DFT results

At the DFT (r2SCAN) level, Pd3Zn [Pm-3m] shows a lightness in the CIE L*a*b* color space of 83, a CIE a* of -1, a b* of 3 and a C* (CIELAB color) of 3.
At the DFT (r2SCAN) level, tetragonal Ti<sub>3</sub>FeCo<sub>2</sub> [P4/mmm, no. 123] shows a lightness in the CIE L*a*b* color space of 77, a CIE a* of 2, a b* of -1 and a C* (CIELAB color) of 2.
At the DFT (r2SCAN) level, LaY2In2 [Cmcm] shows a lightness in the CIE L*a*b* color space of 81, a CIE a* of 1, a b* of 1 and a C* (CIELAB color) of 1.
At the DFT (r2SCAN) level, tetragonal Sr<sub>2</sub>PdCu<sub>3</sub>Sn<sub>4</sub> [P-4m2, no. 115] shows a lightness in the CIE L*a*b* color space of 79, a CIE a* of 9, a b* of 18 and a C* (CIELAB color) of 20.
At the DFT (r2SCAN) level, CuPd5Se8 [F-43m] shows a lightness in the CIE L*a*b* color space of 80, a CIE a* of 0.00, a b* of 1 and a C* (CIELAB color) of 1.
According to DFT (r2SCAN), hexagonal Gd<sub>2</sub>Zn<sub>6</sub>Ge<sub>3</sub> [P-62m, no. 189] has a lightness in the CIE L*a*b* color space of 82, a CIE a* of -2, a b* of -1 and a C* (CIELAB color) of 2.
At the DFT (r2SCAN) level, tetragonal EuCuOSe [P4/nmm, no. 129] shows a lightness in the CIE L*a*b* color space of 49, a CIE a* of 7, a b* of -6 and a C* (CIELAB color) of 9.
According to r2SCAN+rVV10, Ba3Ta2S7 [I4/mmm] has a lightness in the CIE L*a*b* color space of 53, a CIE a* of -1, a b* of -13 and a C* (CIELAB color) of 13.
According to DFT (r2SCAN), PtCuAu3 [C2/c] has a lightness in the CIE L*a*b* color space of 81, a CIE a* of 0.00, a b* of 6 and a C* (CIELAB color) of 6.
According to DFT (r2SCAN), Nb3Ga2N [P4132] has a lightness in the CIE L*a*b* color space of 77, a CIE a* of 2, a b* of 3 and a C* (CIELAB color) of 3.
At the DFT (r2SCAN) level, tetragonal Mg<sub>4</sub>IrPd<sub>3</sub> [P4/mmm, no. 123] shows a lightness in the CIE L*a*b* color space of 84, a CIE a* of 0.00, a b* of 4 and a C* (CIELAB color) of 4.
According to DFT (r2SCAN), Y4Ge2C [Cmce] has a lightness in the CIE L*a*b* color space of 72, a CIE a* of -4, a b* of 5 and a C* (CIELAB color) of 6.
According to r2SCAN+rVV10, tetragonal SrCa<sub>2</sub>ZnN [P4/mmm, no. 123] has a lightness in the CIE L*a*b* color space of 58, a CIE a* of 1, a b* of -14 and a C* (CIELAB color) of 14.
According to DFT (r2SCAN), cubic HoMn<sub>2</sub> [Fd-3m, no. 227] has a lightness in the CIE L*a*b* color space of 75, a CIE a* of 3, a b* of 1 and a C* (CIELAB color) of 3.
At the DFT (r2SCAN) level, hexagonal MoOs<sub>3</sub> [P6<sub>3</sub>/mmc, no. 194] shows a lightness in the CIE L*a*b* color space of 77, a CIE a* of 2, a b* of -5 and a C* (CIELAB color) of 6.
According to DFT (r2SCAN), tetragonal VPt<sub>5</sub>Ge [P4/mmm, no. 123] has a lightness in the CIE L*a*b* color space of 83, a CIE a* of -1, a b* of -1 and a C* (CIELAB color) of 2.
At the DFT (r2SCAN) level, monoclinic ScMg<sub>3</sub>Zr<sub>2</sub> [C2/m, no. 12] shows a lightness in the CIE L*a*b* color space of 82, a CIE a* of 0.00, a b* of 2 and a C* (CIELAB color) of 2.
According to DFT (r2SCAN), La6N5F [C2/m] has a lightness in the CIE L*a*b* color space of 43, a CIE a* of -8, a b* of -12 and a C* (CIELAB color) of 14.
According to DFT (r2SCAN), orthorhombic HoAlGe [Cmcm, no. 63] has a lightness in the CIE L*a*b* color space of 77, a CIE a* of 3, a b* of -1 and a C* (CIELAB color) of 3.
At the DFT (r2SCAN) level, Ti5WSn2 [I4/mmm] shows a lightness in the CIE L*a*b* color space of 77, a CIE a* of -1, a b* of 0.00 and a C* (CIELAB color) of 1.
At the DFT (r2SCAN) level, LaMg2Au2Sn2 [R-3m] shows a lightness in the CIE L*a*b* color space of 77, a CIE a* of 0.00, a b* of -2 and a C* (CIELAB color) of 2.
At the DFT (r2SCAN) level, rhombohedral MgPt<sub>6</sub>Zn<sub>8</sub> [R-3, no. 148] shows a lightness in the CIE L*a*b* color space of 81, a CIE a* of 6, a b* of 1 and a C* (CIELAB color) of 6.
According to DFT (r2SCAN), orthorhombic ScTaPt<sub>2</sub> [Amm2, no. 38] has a lightness in the CIE L*a*b* color space of 78, a CIE a* of -1, a b* of 5 and a C* (CIELAB color) of 5.
According to DFT (r2SCAN), monoclinic La<sub>2</sub>MgNi<sub>2</sub>Al<sub>3</sub> [Cm, no. 8] has a lightness in the CIE L*a*b* color space of 80, a CIE a* of -1, a b* of 2 and a C* (CIELAB color) of 3.